{"formula": "monoclinic ZrO₂(-111) hydroxylated to 4.5 bridged OH groups/nm²", "case": "Ti atom (bonded to 4 N, and to O of the surface) of intact adsorbed Ti(NMe2)4, coverage 0.75 per nm²", "xc": "HSE06 ΔSCF on r2SCAN+rVV10 geometries", "remark": "not checked against measurements; a bond of the surface opens; less sure for a transition metal in a compound", "core-level Ti 2p3/2 binding-energy shift (relative to Ti bonded to 4 N in gaseous Ti(NMe2)4) [eV]": 0.35}